Relaxed structures from a DFT study of Ga on Si's site near the interface of SiO2 on the polar faces of GaN

They can include metastable forms and reference structures, such as a clean host or a free molecule. Learned potentials proposed many of the starting structures, and made any amorphous part.

A periodic cell (Ga159H12N150O146Si65, charge -1), relaxed in HSE06:
532
Lattice="11.0371 11.4701 0 -11.9201 11.4701 0 0.483 -0.349 25.1699" pbc="T T T"
N -9.172 8.863 0.447
N -3.018 7.217 0.509
N 2.297 8.862 0.451
N -3.46 18.689 0.51
N -6.885 11.128 0.617
N 4.591 11.127 0.619
N -2.099 4.196 0.71
N 3.221 5.746 0.726
N 0.117 6.491 0.733
N -6.067 8.024 0.699
N 5.411 8.024 0.699
N -2.54 15.669 0.707
N 2.782 17.216 0.723
N -0.322 17.965 0.725
N -0.771 9.577 0.839
N -5.674 16.364 0.75
N 5.805 16.364 0.753
N -1.209 21.048 0.832
N -1.167 1.203 0.915
N 1.009 3.481 0.859
N -3.76 10.365 0.856
N 7.719 10.366 0.859
N -10.029 11.945 0.856
N 1.448 11.945 0.862
N -1.61 12.673 0.916
N -4.725 13.409 0.907
N 6.753 13.408 0.909
N 0.567 14.952 0.859
N -7.811 14.204 0.973
N 3.667 14.203 0.975
Ga -7.405 9.361 1.227
Ga 4.07 9.361 1.225
Ga -3.467 5.447 1.268
Ga 1.878 7.075 1.276
Ga -1.225 7.749 1.263
Ga -4.278 8.557 1.329
Ga 7.198 8.559 1.329
Ga -10.448 10.102 1.32
Ga 1.026 10.104 1.329
Ga -3.908 16.919 1.266
Ga 1.44 18.546 1.271
Ga -1.666 19.22 1.258
Ga -2.505 2.445 1.444
Ga 2.762 4.008 1.444
Ga -0.358 4.751 1.373
Ga 4.996 6.216 1.377
Ga -5.162 11.596 1.395
Ga 6.313 11.596 1.395
Ga -8.202 12.366 1.363
Ga 3.276 12.366 1.364
Ga -2.945 13.917 1.443
Ga 2.321 15.478 1.442
Ga -0.798 16.224 1.368
Ga 4.556 17.685 1.378
Ga 0.562 1.716 1.504
Ga -2.026 10.903 1.501
Ga 9.454 10.902 1.498
Ga 0.12 13.187 1.507
Ga -6.043 14.67 1.53
Ga 5.435 14.669 1.532
N -7.389 9.327 3.225
N 4.087 9.327 3.224
N -1.671 19.255 3.245
N -0.335 4.734 3.327
N -3.422 5.506 3.258
N -6.495 6.266 3.317
N 4.983 6.266 3.315
N 1.896 7.057 3.256
N -1.23 7.786 3.25
N -4.291 8.545 3.281
N 7.187 8.545 3.28
N -10.457 10.08 3.281
N 1.019 10.08 3.288
N -8.244 12.371 3.338
N 3.234 12.37 3.34
N -0.776 16.204 3.323
N -3.864 16.977 3.255
N 1.456 18.527 3.252
N 0.581 1.688 3.422
N -2.53 2.449 3.393
N 2.764 3.989 3.374
N -2.063 10.855 3.423
N 9.416 10.856 3.419
N -5.17 11.6 3.351
N 6.307 11.601 3.352
N 0.139 13.157 3.425
N -2.971 13.918 3.393
N -6.055 14.672 3.441
N 5.423 14.672 3.443
N 2.322 15.458 3.374
Ga 0.118 6.533 3.91
Ga -2.974 7.27 3.94
Ga -6.066 8.058 3.926
Ga 5.41 8.06 3.925
Ga -9.132 8.825 3.932
Ga 2.346 8.826 3.937
Ga -0.323 18.002 3.904
Ga -3.416 18.741 3.937
Ga -1.179 21.02 3.945
Ga -1.193 1.181 4.026
Ga 0.997 3.484 4.001
Ga -2.107 4.251 3.967
Ga -5.165 5.007 3.984
Ga 3.213 5.782 3.954
Ga -0.738 9.55 3.953
Ga -3.845 10.323 3.973
Ga 7.633 10.324 3.972
Ga -6.937 11.088 3.964
Ga 4.54 11.088 3.965
Ga -10.011 11.856 3.967
Ga 1.467 11.856 3.973
Ga -1.634 12.65 4.028
Ga -4.732 13.381 4.012
Ga 6.746 13.381 4.013
Ga -7.839 14.16 4.006
Ga 3.639 14.159 4.008
Ga 0.556 14.953 4.001
Ga -2.548 15.721 3.964
Ga -5.608 16.478 3.981
Ga 2.772 17.25 3.952
N 0.996 3.468 5.928
N -2.109 4.251 5.915
N -5.176 5.006 5.928
N 3.227 5.769 5.897
N 0.127 6.527 5.879
N -2.975 7.28 5.9
N -6.054 8.054 5.896
N 5.422 8.056 5.893
N -9.129 8.832 5.892
N 2.35 8.833 5.895
N -0.73 9.56 5.904
N -3.845 10.326 5.926
N 7.633 10.327 5.923
N -6.935 11.093 5.925
N 4.542 11.093 5.924
N -10.027 11.855 5.918
N 1.452 11.853 5.923
N -4.748 13.39 5.945
N 6.731 13.391 5.945
N 0.555 14.935 5.93
N -2.55 15.719 5.911
N -5.618 16.478 5.924
N 2.786 17.237 5.895
N -0.315 17.995 5.874
N -3.416 18.751 5.896
N -1.172 21.031 5.894
N -1.634 12.638 5.972
N 9.844 12.64 5.968
N -7.844 14.168 5.952
N 3.634 14.166 5.955
Ga -0.332 4.737 6.533
Ga 1.906 7.046 6.511
Ga -1.21 7.793 6.538
Ga -2.065 10.822 6.544
Ga 9.415 10.823 6.538
Ga -2.981 13.926 6.536
Ga 8.495 13.927 6.538
Ga -0.773 16.205 6.529
Ga 1.463 18.512 6.504
Ga -1.65 19.265 6.53
Ga 0.594 1.677 6.565
Ga 2.748 4 6.557
Ga -3.427 5.513 6.594
Ga 4.984 6.279 6.573
Ga -4.291 8.549 6.57
Ga 7.184 8.55 6.566
Ga -7.368 9.314 6.573
Ga 4.111 9.316 6.579
Ga 1.017 10.083 6.585
Ga -5.166 11.602 6.566
Ga 6.31 11.603 6.567
Ga -8.271 12.367 6.555
Ga 3.208 12.364 6.562
Ga 0.155 13.143 6.571
Ga -6.063 14.693 6.555
Ga 5.415 14.69 6.56
Ga 2.308 15.467 6.559
Ga -3.869 16.982 6.587
Ga 4.541 17.744 6.573
Ga 0.572 21.555 6.573
N 1.931 7.051 8.437
N 1.486 18.515 8.429
N 0.607 1.669 8.517
N 2.717 4.01 8.493
N -0.337 4.717 8.474
N 4.991 6.277 8.532
N -1.218 7.795 8.486
N -4.282 8.555 8.532
N 7.194 8.554 8.525
N -7.353 9.313 8.545
N 4.127 9.317 8.546
N -2.047 10.81 8.489
N 9.438 10.81 8.48
N -5.157 11.607 8.519
N 6.319 11.609 8.515
N -8.278 12.371 8.502
N 3.2 12.367 8.508
N 0.17 13.132 8.526
N -2.999 13.921 8.46
N 8.478 13.925 8.461
N -6.076 14.7 8.499
N 5.4 14.697 8.504
N 2.276 15.479 8.495
N -0.78 16.183 8.47
N -3.889 16.973 8.544
N 4.547 17.74 8.533
N -1.654 19.268 8.479
N 0.574 21.562 8.545
N -3.449 5.508 8.554
N 1.02 10.088 8.559
Ga 0.161 6.523 9.002
Ga -1.65 12.64 9.01
Ga 9.826 12.642 9.006
Ga -0.284 17.989 8.996
Ga -2.107 4.221 9.127
Ga 7.674 10.343 9.147
Ga -6.934 11.132 9.12
Ga 4.546 11.131 9.137
Ga -4.757 13.418 9.125
Ga 6.721 13.415 9.133
Ga -7.871 14.199 9.057
Ga 3.606 14.192 9.068
Ga -2.549 15.688 9.123
Ga 1.89 20.265 9.139
Ga 0.975 3.459 9.188
Ga 3.217 5.773 9.174
Ga -2.967 7.281 9.199
Ga -6.018 8.023 9.203
Ga 5.456 8.034 9.215
Ga 2.344 8.797 9.165
Ga -0.733 9.541 9.202
Ga -3.806 10.339 9.162
Ga -10.015 11.866 9.225
Ga 1.472 11.859 9.247
Ga 0.534 14.926 9.185
Ga -5.658 16.458 9.237
Ga 5.821 16.451 9.244
Ga 2.772 17.241 9.174
Ga -3.407 18.749 9.178
Ga -1.174 21.013 9.201
N 0.225 6.527 10.865
N -1.685 12.652 10.884
N 9.791 12.652 10.876
N -7.931 14.226 10.938
N 3.538 14.22 10.944
N -0.221 17.988 10.859
N -2.12 4.208 11.061
N 3.235 5.76 11.089
N 2.39 8.801 11.116
N -3.742 10.368 11.107
N 7.75 10.37 11.077
N -6.946 11.149 11.099
N 4.539 11.158 11.106
N -4.797 13.424 11.07
N 6.684 13.424 11.077
N -2.566 15.67 11.059
N 2.783 17.237 11.093
N -3.402 18.725 11.138
N 1.93 20.273 11.085
N 0.896 3.429 11.205
N -2.97 7.267 11.174
N -5.996 8.05 11.217
N 5.486 8.061 11.228
N -0.704 9.485 11.216
N 0.451 14.894 11.2
N -5.706 16.428 11.248
N -1.129 20.955 11.239
N -9.99 11.877 11.271
N 1.493 11.863 11.309
N 5.773 16.424 11.254
Ga -7.351 9.339 11.463
Ga 4.139 9.362 11.537
Ga -0.373 4.848 11.6
Ga 8.482 13.883 11.65
Ga -0.818 16.309 11.594
Ga 0.428 1.569 11.706
Ga -1.128 7.6 11.669
Ga -1.942 10.905 11.663
Ga 9.535 10.906 11.664
Ga -5.124 11.629 11.692
Ga 6.368 11.622 11.702
Ga -8.175 12.517 11.722
Ga -0.004 13.034 11.698
Ga -2.998 13.88 11.654
Ga -6.202 14.59 11.715
Ga 5.272 14.584 11.729
Ga -1.577 19.063 11.658
Ga 2.717 4 11.781
Ga -3.459 5.445 11.772
Ga 1.903 6.993 11.789
Ga 7.292 8.617 11.844
Ga 3.321 12.515 11.784
Ga 2.273 15.463 11.778
Ga -3.9 16.921 11.755
Ga 1.449 18.469 11.773
Ga -4.209 8.618 11.875
Ga 1.071 10.013 11.935
Ga 0.651 21.508 11.915
Ga 4.911 6.277 11.961
Ga 4.467 17.735 11.957
O -0.854 6.051 13.046
O -1.298 17.501 13.044
O 10.562 11.838 13.15
O -0.97 11.797 13.168
O -7.037 13.521 13.196
O 4.442 13.533 13.188
H 2.736 3.916 13.309
H 1.701 6.819 13.293
H 2.268 15.421 13.306
H 1.218 18.422 13.285
O 6.24 11.202 13.414
O -5.283 11.298 13.428
O -2.987 13.448 13.413
O 8.525 13.465 13.408
O -3.741 16.783 13.543
O -3.279 5.289 13.559
O 7.593 8.906 13.599
O -4.08 8.941 13.666
O 1.201 9.52 13.658
O -10.004 9.79 13.662
O 4.755 6.41 13.78
O 4.325 17.876 13.776
Si -1.862 5.575 14.243
Si -2.101 12.392 14.238
Si 9.405 12.398 14.225
Si -2.32 17.031 14.232
Si 7.141 10.271 14.38
Si -4.41 10.356 14.389
O 3.406 10.572 14.597
O -2.988 11.119 14.729
O 8.56 11.098 14.672
Si -6.965 13.884 14.803
Si 4.517 13.915 14.812
O 5.566 15.193 14.817
Si -9.099 9.507 14.948
Si 2.278 9.453 14.861
O -5.874 15.101 14.882
O -1.804 15.686 14.935
O 2.698 19.556 14.911
O -1.297 4.254 14.952
O 3.04 8.017 14.963
O -7.929 10.642 14.966
Si 3.886 6.663 15.124
Si 3.46 18.147 15.113
O 2.819 5.431 15.312
O -1.863 6.816 15.278
O -8.421 14.341 15.33
O 3.041 14.418 15.28
O 2.338 16.972 15.302
O -2.275 18.25 15.29
O -0.891 1.673 15.45
O -1.344 13.138 15.453
O 0.982 3.465 15.724
O 6.23 10.019 15.656
O -5.376 10.236 15.698
O -6.479 12.661 15.727
O 5.036 12.762 15.737
O 0.515 14.98 15.671
Si -0.592 3.19 15.937
Si 2.494 3.985 15.94
Ga 4.701 10.976 15.877
Si -1.043 14.663 15.922
Si 2.03 15.501 15.906
O -4.151 5.883 16.008
Si -6.734 11.077 15.973
O -4.538 17.28 16.035
Si 6.303 15.817 16.115
Si -5.152 15.766 16.174
O 1.5 9.632 16.264
O 1.102 21.059 16.313
Si -2.979 6.945 16.427
Si -3.381 18.372 16.447
O -6.731 6.78 16.534
O 4.765 6.751 16.528
O 7.453 14.82 16.64
O -3.292 8.523 16.654
O 8.232 8.471 16.673
O -4.038 14.736 16.716
O -1.407 21.317 16.838
O -0.991 9.875 16.866
O -6.3 15.899 17.31
O 5.171 15.918 17.277
O -1.168 3.321 17.462
O 2.65 4.081 17.523
Si -2.462 9.644 17.493
Si 0.499 9.612 17.492
Si 9.034 9.631 17.47
O 4.033 10.645 17.533
O -7.228 10.811 17.488
O -1.591 14.806 17.458
O 2.152 15.602 17.492
Si 0.052 21.049 17.509
O 8.137 10.957 17.64
O -3.387 10.958 17.691
Si 5.26 5.923 17.848
Si 4.807 17.396 17.842
O -2.394 6.454 17.852
O -2.797 17.882 17.873
Si -2.714 3.194 18.003
Si -3.113 14.652 18.05
O 0.55 8.184 18.291
O 0.103 19.616 18.288
O -10.594 10.776 18.547
O 0.877 10.806 18.535
O -4.903 6.424 18.68
O 6.598 6.41 18.678
O -3.347 13.27 18.834
O 8.026 13.278 18.752
Si 2.744 4.855 18.916
O 4.062 5.801 18.922
Si 7.515 11.754 18.921
Si 2.294 16.312 18.913
O 3.608 17.267 18.912
Si -3.372 5.952 19.043
O -2.114 9.188 19.012
O 9.4 9.203 18.997
Si 4.375 11.198 18.973
Si -7.047 11.292 19.021
Si -3.918 11.772 19.001
O -3.157 4.345 19.068
O 5.939 11.631 19.059
O -3.58 15.803 19.103
Si -3.796 17.412 19.06
O 1.45 5.793 19.17
O -5.507 11.74 19.167
O 1.011 17.251 19.235
O -7.935 12.628 19.275
O 3.56 12.578 19.315
Si 0.986 7.292 19.573
Si 0.546 18.758 19.592
O 2.458 15.084 19.926
O 2.881 3.65 19.968
O -7.471 10.051 20.002
O 4.023 10.019 20.078
Si -10.744 11.318 20.071
Si 0.741 11.31 20.07
O 1.82 19.506 20.244
O 1.644 1.383 20.289
O 2.257 7.997 20.272
Si 9.408 10.118 20.337
O -3.34 11.064 20.345
O 8.132 11.094 20.282
O 1.211 12.838 20.32
Si 2.695 13.531 20.285
Si -8.803 13.562 20.284
O -2.896 6.601 20.438
Si -2.054 10.094 20.359
O -3.329 18.077 20.448
O -0.8 11.096 20.495
O 10.679 11.102 20.505
O -0.268 7.119 20.614
O -0.705 18.628 20.639
Si -8.62 9.368 20.936
Si 2.853 9.341 20.954
O -9.815 10.447 21.059
O 1.637 10.403 21.054
Si -1.725 7.348 21.27
Si -2.172 18.848 21.278
O -2.012 8.932 21.467
O -2.49 20.428 21.454
O -7.962 13.653 21.66
O 3.512 13.672 21.677
O -6.569 11.516 22.354
O 4.917 11.527 22.358
O -8.234 8.928 22.46
O 3.222 8.913 22.489
O -1.839 6.751 22.801
Si -7.091 12.955 22.806
Si 4.385 12.959 22.809
O -2.275 18.245 22.807
O -5.748 8.968 23.428
O 5.725 8.968 23.429
O 4.924 4.487 23.512
O 1.103 7.659 23.548
O 4.495 15.983 23.501
O 0.696 19.124 23.526
O -1.687 2.242 23.626
O -0.42 4.608 23.556
O 2.333 5.057 23.573
O -5.882 13.724 23.57
O -2.127 13.715 23.625
O 5.586 13.731 23.588
O -3.555 15.892 23.645
O -0.865 16.087 23.552
O 1.896 16.521 23.572
O 1.122 1.183 23.748
O -3.113 4.421 23.651
O -4.505 6.575 23.663
O 6.975 6.574 23.663
O 4.282 6.918 23.821
O -3.155 8.642 23.84
O 8.312 8.646 23.844
Si 2.277 8.706 23.799
Ga -5.873 10.708 23.793
O -1.569 10.659 23.847
Ga 5.602 10.709 23.791
O 9.908 10.657 23.848
O -4.129 11.228 23.827
O 7.347 11.232 23.832
O 0.68 12.665 23.76
O 3.829 18.402 23.822
Si 1.866 20.173 23.784
Ga 0.768 5.904 23.941
Si -2.948 7.057 23.935
O -9.808 10.205 23.884
O 1.643 10.209 23.895
Ga 0.333 17.376 23.934
Si -3.392 18.532 23.938
O -8.223 12.521 23.954
O 3.255 12.511 23.959
Ga -5.316 15.484 23.967
Ga 6.163 15.485 23.97
Ga -0.623 0.898 24.109
Si -1.684 3.778 24.057
Si 3.782 5.394 24.101
Si -5.74 7.567 24.1
Si 5.739 7.567 24.099
Ga -1.064 12.37 24.11
Si -2.125 15.252 24.053
Si 3.342 16.868 24.097
Si -3.032 10.173 24.259
Si 8.443 10.176 24.262
Si -9.6 11.754 24.268
Si 1.874 11.756 24.274
H 1.501 3.079 25.008
H -0.341 9.349 24.994
H 1.061 14.543 25.008
H -0.783 20.821 24.988
H -4.27 13.024 25.053
H 7.206 13.024 25.055
H -7.252 13.872 25.129
H 4.233 13.867 25.131
